Al4As3P (P-43m) by DFT-PBEsol => bulk modulus B 76 GPa
PdNiGeSi (No. 31) by PET-OMat-S (machine-learned potential) => bulk modulus B 136 GPa